## tetragonal silver indium selenide, ε_[110] = -3%, uniaxial
PBEsol results
energy relative to the unstrained cell: 3.293 meV/atom
uniaxial stress, positive in tension: -1.244 GPa

## B1 aluminum nitride, under biaxial strain of -2% in the (110) plane
MEAM (force field) results
energy relative to the unstrained cell: 15.52 meV/atom
mean in-plane stress, positive in tension: -15.30 GPa

## InSe (space group C2/m), -1.5% uniaxial strain along [001]
vdW-DF2 results
energy relative to the unstrained cell: 0.231 meV/atom
uniaxial stress, positive in tension: -0.123 GPa

## Hf2AlSi2 (space group Immm), under biaxial strain of +0.8% in the (010) plane
PET-MAD-S 1.6 (machine-learned potential) results
energy relative to the unstrained cell: 1.750 meV/atom
mean in-plane stress, positive in tension: 2.087 GPa

## MgCd3SeTe3 (space group R3m), +1.2% shear deformation between [11-20] and [0001]
r2SCAN+D4 results
energy relative to the unstrained cell: 0.181 meV/atom
shear stress: 0.148 GPa

## GaAl6P4As3 (space group R3m), under biaxial strain of +1% in the (11-20) plane
PBEsol results
energy relative to the unstrained cell: 2.174 meV/atom
mean in-plane stress, positive in tension: 1.615 GPa

## Sn2AsS (space group R-3m), -3.6% strain along [11-20], no Poisson relaxation
PET-OMat-S (machine-learned potential) results
energy relative to the unstrained cell: 10.09 meV/atom
uniaxial stress, positive in tension: -3.817 GPa

## Si4GeC3 (space group P-43m), (001) biaxial strain, ε∥ = +1.6%, ε⊥ = 0
PET-MAD-S 1.6 (machine-learned potential) results
energy relative to the unstrained cell: 7.392 meV/atom
mean in-plane stress, positive in tension: 5.779 GPa